Computed values

Compound  Symmetry  System  Theory  Remark  E_surf [J/m²]  observed
ZnAl₂SnN₄  P4̄2m, #111  (111) facet  DFT-r2SCAN  may be polar  2.33  -
Ag₂Mg₂CdSe₄  R3̄m, #166  (101̄4) facet  r2SCAN+rVV10  -  0.55  -
MgMnB₄  Cmmm, #65  (221) facet  DFT-r2SCAN  -  2.13  -
Y₅N₃S₂  R3̄m, #166  (101̄7) facet  DFT-r2SCAN  -  1.12  -
BaZnGe3  I4mm  (100) surface  DFT-r2SCAN  -  0.54  -
Hf₃NiO  Cmcm, #63  (010) facet, NM calculation  DFT-r2SCAN  -  1.64  -
BeIn₆As₄Se₄  F4̄3m, #216  (100) facet  r2SCAN+rVV10  -  0.86  -
CuAu₂TaTe₄  P4̄2m, #111  (001) facet  DFT-r2SCAN  -  0.36  -
CsKAs  P4/mbm, #127  (221) facet  r2SCAN+rVV10  -  0.30  -
ZnGeTe₂  I4̄2d, #122  (101) facet  DFT-r2SCAN  perhaps lowered by a distortion  0.14  -
WOF₄  I4/m, #87  (001) facet  r2SCAN+U+rVV10  -  0.02  -
La₄Al₂O₉  P2₁/c, #14  (201̄) facet  DFT-r2SCAN  -  1.14  -
Ta₂Pb₂CS₂  R3̄m, #166  (0001) facet  r2SCAN+rVV10  -  0.34  -
GeSe  P63mc  (10-10) surface  DFT-r2SCAN  -  0.16  -
rock-salt InP  Fm-3m  (100) surface  DFT-r2SCAN  -  0.48  InP (F-43m): surface energy 0.86 J/m² ((110) face, fracture surface energy)
Sr5Ta4O15  P-3m1  (01-13) surface  r2SCAN+rVV10  -  1.25  -